Y3Cu (P4/mmm, #123) by r²SCAN -> average Bader volume of Y 26.9 Å³, average Bader volume of Cu 28.5 Å³
Pd12Cu6Al (R-3, #148) by r²SCAN -> average Bader volume of Pd 15.7 Å³, average Bader volume of Cu 11.4 Å³, average Bader volume of Al 6.6 Å³